Computed values

DFT-r2SCAN gives CsZn4Sb3O12 (R3) a minimum Sb–O interatomic distance of 1.94 Å, a minimum Zn–O interatomic distance of 1.95 Å and a minimum Cs–O interatomic distance of 2.87 Å.
r2SCAN+rVV10 predicts that monoclinic C<sub>9</sub>H<sub>15</sub>F<sub>6</sub>N<sub>3</sub>O<sub>3</sub>PRe (P2<sub>1</sub>, no. 4) has a minimum N–H interatomic distance of 1.02 Å, a minimum H–C interatomic distance of 1.09 Å, a minimum C–O interatomic distance of 1.16 Å, a minimum P–F interatomic distance of 1.61 Å and a minimum Re–C interatomic distance of 1.90 Å.
DFT-r2SCAN predicts that tetragonal ScIr<sub>5</sub>Al<sub>4</sub> (P4/mmm, no. 123) has a minimum Ir–Al interatomic distance of 2.55 Å and a minimum Sc–Ir interatomic distance of 2.83 Å.
DFT-r2SCAN predicts that rhombohedral Sc<sub>2</sub>Zr<sub>3</sub> (R-3m, no. 166) has a NN Zr–Zr separation of 3.16 Å and a NN Sc–Sc separation of 3.22 Å.
r2SCAN+rVV10 predicts that trigonal Sr<sub>3</sub>P<sub>2</sub> (P-3m1, no. 164) has a minimum Sr–P interatomic distance of 3.01 Å.
DFT-r2SCAN gives orthorhombic TbPdSn (Pnma, no. 62) a minimum Pd–Sn interatomic distance of 2.68 Å and a minimum Tb–Pd interatomic distance of 3.10 Å.
r2SCAN+rVV10 gives tetragonal Cs<sub>5</sub>AsP<sub>4</sub>S<sub>12</sub> (P4<sub>2</sub>/m, no. 84) a minimum P–S interatomic distance of 1.97 Å, a minimum As–S interatomic distance of 2.57 Å and a minimum Cs–S interatomic distance of 3.54 Å.
DFT-r2SCAN gives monoclinic LaRh<sub>2</sub>As<sub>2</sub> (C2/m, no. 12) a minimum Rh–As interatomic distance of 2.44 Å and a minimum La–As interatomic distance of 3.06 Å.
DFT-r2SCAN predicts that monoclinic Ca<sub>2</sub>AgGa<sub>2</sub> (C2/m, no. 12) has a NN Ga–Ga separation of 2.50 Å, a minimum Ag–Ga interatomic distance of 2.65 Å, a minimum Ca–Ga interatomic distance of 3.13 Å and a minimum Ca–Ag interatomic distance of 3.15 Å.
r2SCAN+U predicts that Sr2MnCmO6 (P21/c) has a minimum Mn–O interatomic distance of 1.93 Å, a minimum Cm–O interatomic distance of 2.18 Å and a minimum Sr–O interatomic distance of 2.56 Å.
DFT-r2SCAN gives tetragonal SrPd<sub>2</sub>SnAs (P4/nmm, no. 129) a minimum Pd–As interatomic distance of 2.56 Å, a minimum Pd–Sn interatomic distance of 2.66 Å and a minimum Sr–As interatomic distance of 3.31 Å.
DFT-r2SCAN gives orthorhombic Sr<sub>2</sub>GaSi (Amm2, no. 38) a minimum Ga–Si interatomic distance of 2.58 Å, a minimum Sr–Si interatomic distance of 3.29 Å and a minimum Sr–Ga interatomic distance of 3.30 Å.